Simulation summary

Q: What does r²SCAN give for the (010) face of Pd4AuCd3 in Pmmm?
A: The surface energy is 1.21 J/m2.

Task: estimate the r2SCAN+rVV10 result for CuZn16Sn15Sb16As16 in P1.
Answer: energy of formation -0.13 eV/atom

Task: estimate the DD-r2SCANH with spin-orbit coupling result for LiBeAs in P4/nmm.
Answer: excess of the least direct gap over the band gap by DD-r2SCANH 0.33 eV

Task: estimate the r2SCAN+rVV10 result for Ba2Sc2O5 in Ima2.
Answer: energy of formation -3.47 eV/atom